HSE06 hybrid DFT gives a Pt substitutional on Al in ordered Ga0.25Al0.75P (P-43m) (ordered phase of the alloy) a Pt–P nearest-neighbour bond length for charge -1 of 2.34 angstrom, an off-centre displacement of the Pt atom at charge -1 of 0.14 angstrom, a Pt–P nearest-neighbour bond length for charge -2 of 2.34 angstrom and an off-centre displacement of the Pt atom at charge -2 of 0.01 angstrom.